1. CsRbBrCl (space group F-43m): r2SCAN+rVV10 hull distance 24 meV/atom, E_coh per atom 3.25 eV atom⁻¹, theoretical density 4.04 g/cm^3
2. Y₂Cu₅Al₅ (space group Pmmm): r²SCAN unscreened intraband plasma energy 4.93 eV, minimum principal-axis bare plasma energy ħω_p,min 4.72 eV, lowest volume plasmon energy E_p 15.02 eV, solar absorptance of an opaque sample 42 %, T_lum (film thickness 10 nm) 21 %, bandwidth of hyperbolic dispersion 0.00 eV
3. LiHfIrSi (space group F-43m): r2SCAN shifted to the HSE06 gap n(0) 3.67, electronic part of the relative permittivity (ε_el) 13.5, refractive index at 589 nm 4.12, lowest photon energy with direct absorption coefficient α_dir ≥ 1 μm⁻¹ 3.04 eV, theoretical absorption onset relative to the band gap 0.58 eV, lowest photon energy with direct absorption coefficient α_dir ≥ 10 μm⁻¹ 3.08 eV
4. CsTl₂CrCl₆ (space group P2₁/c): r2SCAN+U+rVV10 theoretical min. direct gap 2.30 eV, theoretical band gap with SOC 2.22 eV
5. Li2ThSnS4 (space group P2/m): r2SCAN with spin–orbit coupling band gap E_g including spin-orbit coupling (r2SCAN) 1.24 eV
6. Sr₂FeSbO₆ (space group I4/m): r2SCAN+U shifted to the HSE06 gap lowest photon energy with direct absorption coefficient α_dir ≥ 1 μm⁻¹ 3.98 eV, theoretical absorption onset relative to the band gap 0.51 eV, lowest photon energy with direct absorption coefficient α_dir ≥ 10 μm⁻¹ 4.14 eV, α_dir(589 nm) 0.00 per μm, ideal PCE at 0.5 μm absorber thickness (direct transitions only) 0.1 %
7. LaSbTe (space group I4/mmm): r2SCAN+rVV10 dip position in the reflection spectrum 590 nm, reflectance at the dip 23 %
8. Li₂Cr₃WO₈ (space group Cc): r2SCAN+U d_NN(Li–O) 1.75 Å, d_NN(W–O) 1.90 Å, d_NN(Cr–O) 1.94 Å
9. NbPt₈Al₂ (space group C2/m): r²SCAN magnitude of C_Q(Al) 4.00 MHz, Al NQR frequency ν_NQR (highest line) 1.06 MHz
10. CoCuSb (space group P4/nmm): r²SCAN ε_2^inter(3 eV) 14, ε_2^inter(5 eV) 11
11. Sc₂Ru₃Ga₅ (space group C2/c): r²SCAN Sc 3d PDOS at E_F (states/eV/Sc atom) 0.51, Ru 4d PDOS at E_F (states/eV/Ru atom) 0.66, Ga 4s PDOS at E_F (states/eV/Ga atom) 0.037, Ga 4p PDOS at E_F (states/eV/Ga atom) 0.22
12. LaHgO₂Cl (space group P2₁/m): r²SCAN m_e* along a 0.30 mₑ, conduction-band effective mass along b 0.88 mₑ, effective mass of electrons along the ab-plane normal 1.5 mₑ
13. NaHIBr (space group Cm): r2SCAN+rVV10 shifted to the HSE06 gap index of refraction along b at a wavelength of 589 nm 1.73, n(589 nm) for E ⊥ bc 1.73, n_c(589 nm) 2.28
14. ZrCuAl2 (space group P4/mmm): r²SCAN ε_2^inter(3 eV) 16, ε_2^inter(5 eV) 11
15. NpIr₅P₂ (space group Immm): r²SCAN mean Np Bader volume 18.2 Å3, mean Ir Bader volume 16.5 Å3, mean P Bader volume 11.4 Å3
16. IrPt₂Al₃ (space group P4/mmm): r²SCAN optical absorption per unit volume of a small spherical particle in water between 400 and 700 nm 19 μm²/μm³, optical absorption per unit volume of a small spherical particle in water between 700 and 1350 nm 7.5 μm²/μm³
17. Na₃Zn₂AuO₆ (space group C2/m): r²SCAN energy separation between the two highest valence bands 0.00 eV
18. CaPd₂Al₃ (space group P6/mmm): r²SCAN bandwidth of hyperbolic dispersion 0.00 eV, ⟨ε_2^inter⟩ (800–2500 nm) 48
19. C₁₆H₁₀Br₁₂ (space group P-1): HSE06 theoretical band-gap energy 3.3 eV
20. Sr₃MgIr₈ (space group R3m): r²SCAN CIELAB lightness L* 87, CIE a* 0.00, b* value 3, colour coordinate C* (CIELAB) 3
21. CsRbSnTe2Se (space group C2/m): r2SCAN+rVV10 d_NN(Sn–Se) 2.48 Å, d_NN(Sn–Te) 2.69 Å, d_NN(Rb–Se) 3.44 Å, d_NN(Cs–Se) 3.64 Å
22. Mg₂ZnIn (space group P4/mmm): r²SCAN ε_2^inter(0.5 eV) 29, ε_2^inter(0.75 eV) 12, ε_2^inter(1 eV) 11, ε_2^inter(1.25 eV) 33, ε_2^inter(1.5 eV) 17, ε_2^inter(2 eV) 22
23. FeIr₂Cu (space group C2/m): r²SCAN zz component of the Fe electric-field-gradient tensor in its principal axis system -5.59 ×10²¹ V/m², Fe quadrupolar asymmetry parameter η_Q 0.91, zz component of the Cu electric-field-gradient tensor in its principal axis system -3.37 ×10²¹ V/m², Cu quadrupolar asymmetry parameter η_Q 0.15, magnitude of C_Q(Cu) 17.9 MHz, Cu NQR frequency ν_NQR (highest line) 9.00 MHz
24. Cu₃Au₁₂In (space group P4/mmm): r²SCAN ω_p 6.92 eV, Fermi-surface rms average of v_F 10.3 ×10⁵ m/s, bulk resistivity × electron mean free path 10.9 ×10⁻¹⁶ Ω m², lowest plasma frequency ω_p 6.70 eV, ħω_p (max) 7.02 eV, ρλ product along the best axis 10.6 ×10⁻¹⁶ Ω m²